{"compound": "orthorhombic Sc2Mo3Si4", "space_group": "Pnma, No. 62", "method": "DFT (r2SCAN)", "ρ_calc [g/cc]": 5.82, "energy above the convex hull of competing phases [meV atom⁻¹]": -74, "E_coh [eV/atom]": 5.59, "total density of states (TDOS) at E_F [per eV per atom]": 0.26}
{"compound": "BaBeSiO4", "space_group": "Cm", "method": "DFT (r2SCAN)", "magnetic moment [μ_B/atom]": 0.0}
{"compound": "orthorhombic MgNi11", "space_group": "Immm, No. 71", "method": "DFT (r2SCAN)", "magnetic moment [μ_B/atom]": 0.6}
{"compound": "monoclinic CuMn2O4H", "space_group": "C2/m, No. 12", "method": "DFT (r2SCAN)", "mean atomic volume [Å³/atom]": 10}
{"compound": "hexagonal Ti2AlN", "space_group": "P6_3/mmc, No. 194", "method": "DFT-PBE", "ρ_calc [g/cc]": 4.29, "energy above the convex hull of competing phases [meV atom⁻¹]": -50, "E_coh [eV/atom]": 5.99, "total density of states (TDOS) at E_F [per eV per atom]": 0.49, "experiment": "density = 4.3 g/cm³"}
{"compound": "rhombohedral SiBO3F", "space_group": "R3, No. 146", "method": "DD-r2SCANH", "E_g^dir − E_g (DD-r2SCANH) [eV]": 0.07}
{"compound": "orthorhombic BeClF", "space_group": "P2_12_12_1, No. 19", "method": "r2SCAN, harmonic", "lowest zone-centre optical mode frequency calculated with r2SCAN (negative if imaginary) [cm⁻¹]": 59, "highest optical phonon frequency at the Gamma point calculated with r2SCAN without LO/TO splitting [cm⁻¹]": 833, "lowest wavenumber of the cell-doubling phonons calculated with r2SCAN (negative if imaginary) [cm⁻¹]": 44, "most negative vibrational frequency with the r2SCAN meta-GGA (0 if all frequencies are real) [cm⁻¹]": 0, "r²SCAN maximum phonon frequency ω_max [cm⁻¹]": 894, "⟨ω_ph⟩ (r2SCAN) [cm⁻¹]": 375}
{"compound": "CsBa2Tl", "space_group": "Fm-3m", "method": "DFT (r2SCAN)", "formation energy per atom [eV/atom]": -0.2}
{"compound": "AlB2-type titanium diboride", "space_group": "P6/mmm, No. 191", "method": "DFT-PBE", "shear modulus G [GPa]": 256, "modulus of elasticity in tension [GPa]": 574, "experiment": "shear modulus = 263 GPa, Young's modulus = 510 GPa (fiber)"}
{"compound": "orthorhombic NbFeH3", "space_group": "Cmcm, No. 63", "method": "DFT (r2SCAN)", "maximum on-site magnetic moment [μB]": 1.58, "saturation magnetization [T]": 0.00, "spin polarization ratio at the Fermi energy (absolute value) [%]": 0.0, "energy by which FM order is favored over the best competing order [meV per magnetic atom]": -102}
{"compound": "RbLi2YF6", "space_group": "P4/n", "method": "DFT-PBE", "formation energy per atom [eV/atom]": -3.3}
{"compound": "MnPdGa", "space_group": "P63/mmc", "system": "transition: Curie", "method": "PBE force theorem", "θ_CW (magnetic force theorem) [K]": -112}
{"compound": "KYSe2", "space_group": "R-3m", "method": "DD-r2SCANH with spin-orbit coupling", "E_g^dir − E_g (DD-r2SCANH) [eV]": 0.96}
{"compound": "monoclinic K2FeF6", "space_group": "C2/m, No. 12", "method": "DFT (r2SCAN)", "mean atomic volume [Å³/atom]": 14}
{"compound": "hexagonal Ta3Fe2Si3C", "space_group": "P6_3/mcm, No. 193", "system": "without spin polarization", "method": "DFT-PBE", "mean atomic volume [Å³/atom]": 13}
{"compound": "TlMnZrF7", "space_group": "Cmcm", "method": "r2SCAN+U+rVV10", "remark": "the magnetic order is undecided", "magnetic moment [μ_B/atom]": 0.0}
{"compound": "monoclinic Ba2Co2O5", "space_group": "C2/c, No. 15", "method": "r2SCAN+U", "formation energy per atom [eV/atom]": -2.0}
{"compound": "Bi2VO5", "space_group": "I4mm", "method": "r2SCAN+rVV10", "mean atomic volume [Å³/atom]": 14}
{"compound": "zircon-type ScAsO4", "space_group": "I41/amd", "method": "diffusion Monte Carlo on cohesion (with LDA's fixed nodes, against r2SCAN+rVV10)", "DMC correction to E_coh [eV/atom]": -0.15}
{"compound": "tetragonal LiLaOTe", "space_group": "P4/nmm, No. 129", "method": "r2SCAN+rVV10", "ρ_calc [g/cc]": 5.62, "E_coh [eV/atom]": 5.33}
{"compound": "monoclinic EuBeTaO5", "space_group": "C2/c, No. 15", "method": "DFT (r2SCAN)", "remark": "the magnetic order is undecided", "maximum on-site magnetic moment [μB]": 5.97, "saturation magnetization [T]": 0.75, "energy by which FM order is favored over the best competing order [meV per magnetic atom]": 0.4}
{"compound": "NaCoGeO4", "space_group": "P-1", "system": "no spin", "method": "DFT (r2SCAN)", "shear modulus G [GPa]": 66, "modulus of elasticity in tension [GPa]": 163}
{"compound": "Ba2TiO3(TeO3)", "space_group": "R3m", "method": "r2SCANh", "mean atomic volume [Å³/atom]": 15}
{"compound": "monoclinic Cs2NiO3", "space_group": "C2/m, No. 12", "method": "r2SCAN+rVV10", "energy above the convex hull of competing phases [meV atom⁻¹]": 9}